Calculated properties

Q: What does LDA (CP2K, on a learned potential's structure) give for the Ru(31-40) GB with C_i at site 2?
A: The specific resistance is 0.841 fΩ m².

Task: estimate the r²SCAN (our DFT code, on a learned potential's structure) result for a Σ5(310) molybdenum grain boundary with C segregated to interstitial positions 1 and 3 as well as the small-volume substitutional site.
Answer: specific resistance 1.668 fΩ m²

Task: estimate the LDA (CP2K, on a learned potential's structure, mesh ang: 28, transmission mesh ang: 130) result for the Σ5 (310) symmetric tilt grain boundary in copper.
Answer: specific resistance 0.149 fΩ m²

Q: What does LDA (CP2K, on a learned potential's structure) give for a (11-21) grain boundary in Ru with S in hole 1 and O in hole 3?
A: The specific resistance is 0.987 fΩ m².

Q: What does r²SCAN (our DFT code, on a learned potential's structure, cutoff ev: 600, lead ang: 28, mesh ang: 48, transmission mesh ang: 180) give for the Ir Σ3(111) CSL boundary with C solute in interstitial void no. 1 (2-fold simulation cell)?
A: The specific resistance is 0.522 fΩ m².

Q: What does LDA (CP2K, on a learned potential's structure) give for the O–C co-doped Σ13(134) boundary of molybdenum (O in interstice 1, C in interstice 3)?
A: The specific resistance is 1.147 fΩ m².

Q: What does LDA (SIESTA, on a learned potential's structure, single-ζ) give for a (10-13) grain boundary in Ru with O for its tight atom?
A: The specific resistance is 0.568 fΩ m².

Q: What does r²SCAN (CP2K, on a learned potential's structure, mesh ang: 28, transmission mesh ang: 130) give for a Σ13(320) GB in Cu containing an interstitial O impurity in cavity 3?
A: The specific resistance is 0.708 fΩ m².

Task: estimate the LDA (CP2K, unrelaxed, basis: double-ζ polarised, grid ry: 600, mesh ang: 28, transmission mesh ang: 130) result for the Ru bicrystal boundary on (11-23).
Answer: specific resistance 0.651 fΩ m²

Q: What does r²SCAN (CP2K, on a learned potential's structure, mesh ang: 40, transmission mesh ang: 180) give for a Σ5(310) grain boundary in copper with carbon segregated to interstitial site 1?
A: The specific resistance is 0.614 fΩ m².

Task: estimate the r²SCAN (our DFT code, on a learned potential's structure, cutoff ev: 550, lead ang: 30, mesh ang: 32, transmission mesh ang: 180) result for the Mo Σ17(334) GB with S and C on the large- and small-volume substitutional sites, respectively.
Answer: specific resistance 1.134 fΩ m²